DFT results

Within PBEsol, the (101) face of Nb4VRu [P4/mmm] (9.0 Å thick layer) is found to have an E_surf of 2.8 J/m^2.
The (010) face of La2AlSi [P21/m] (12.2 Å thick layer) was studied in HSE06 (remark: doubtful: it includes the strain energy of another functional's geometry), where its E_surf equals 1.0 J/m^2.